rhombohedral Fe4CuLa3Sr2O15 (R-3m) | r²SCAN+U | atomic volume 11.7 Å³/atom
CuRh2O6 (P42/mnm) | r²SCAN+U | atomic volume 10.2 Å³/atom
tetragonal AuPdCaGe2 (I-4m2) | r2SCAN meta-GGA | atomic volume 19.5 Å³/atom
monoclinic VSn2Ba3O9 (C2/m) | r²SCAN+U | atomic volume 13.5 Å³/atom